## Ga3Al2As3Sb2 (C2), Ge substituting for As (next to 4 Al), 1 in 9
DFT-LDA results
remark: doubtful: it includes the strain energy of another functional's geometry
energy of substitution: 1.34 eV

## trigonal MoSTe (P3m1), Se_S (site 1 of 3), 1 out of 12
rVV10 results
computed highest occupied to lowest unoccupied eigenvalue gap: 0.000 eV

## monoclinic tantalum(IV) oxide (TaO2) (P2_1/c), (0 0 1) surface, 7.6 Å slab
SG4 results
vacuum work function: 4.24 eV

## TlAlPo2 (I4/mcm), (100) surface, 8.6 Å film
GGA-PBEsol results
IP: 5.10 eV